Computed values

- Zr4GeTe4 in C2/m, #12: r²SCAN+rVV10 maximum ρλ over the transport axes 105 ×10⁻¹⁶ Ω m²
- SrCoSi2 in Cmcm, #63: r2SCAN meta-GGA maximum ρλ over the transport axes 26.5 ×10⁻¹⁶ Ω m²
- CrRh6Ir2 in C2/m, #12: r2SCAN meta-GGA maximum ρλ over the transport axes 10.4 ×10⁻¹⁶ Ω m²
- Y5Ag4Al in P4/mmm, #123: r2SCAN meta-GGA maximum ρλ over the transport axes 33.5 ×10⁻¹⁶ Ω m²
- MgNbZnIn in Pmmm: r2SCAN meta-GGA maximum ρλ over the transport axes 21.7 ×10⁻¹⁶ Ω m²
- Ca2CuAg in Amm2: r2SCAN meta-GGA maximum ρλ over the transport axes 18.1 ×10⁻¹⁶ Ω m²
- RuZn2Al in Immm, #71: r2SCAN meta-GGA maximum ρλ over the transport axes 43.9 ×10⁻¹⁶ Ω m²
- MoRu in Cmmm, #65: r2SCAN meta-GGA maximum ρλ over the transport axes 16.3 ×10⁻¹⁶ Ω m²
- Sr3LaAl8 in P3m1, #156: r2SCAN meta-GGA maximum ρλ over the transport axes 20.3 ×10⁻¹⁶ Ω m²
- Ru4RhAl5 in P4/mmm, #123: r2SCAN meta-GGA maximum ρλ over the transport axes 12.4 ×10⁻¹⁶ Ω m²
- Ni4Pt5 in I4/mmm, #139: r2SCAN meta-GGA maximum ρλ over the transport axes 7.26 ×10⁻¹⁶ Ω m², degree of transport spin polarisation 31 %
- W3B2 in P4/mbm, #127: r2SCAN meta-GGA maximum ρλ over the transport axes 10.1 ×10⁻¹⁶ Ω m²
- Cu5Sn in C2, #5: r2SCAN meta-GGA maximum ρλ over the transport axes 11.9 ×10⁻¹⁶ Ω m²
- EuPb2Bi in P4/mmm, #123: r²SCAN+rVV10 maximum ρλ over the transport axes 16.2 ×10⁻¹⁶ Ω m²
- Ba3TaO6 in C2/m, #12: r2SCAN meta-GGA maximum ρλ over the transport axes 110 ×10⁻¹⁶ Ω m², degree of transport spin polarisation -100 %
- Y2Ir2Ga3 in C2/m, #12: r2SCAN meta-GGA maximum ρλ over the transport axes 20.4 ×10⁻¹⁶ Ω m²